Computed values

We ran PBEsol+SOC on BiVH₆ (R3̄) and found that its density of states within about 0.2 eV of the Fermi level is 0.746 states/eV per atom, its largest spin moment on one atom is 1.726 μB and its largest orbital moment on one atom, in size is 0.078 μB. We ran DFT (PBEsol) on TiAu (Pm3̄m) (on the lattice of WAu) (remark: doubtful) and found that its density of states within about 0.2 eV of the Fermi level is 1.361 states/eV per atom.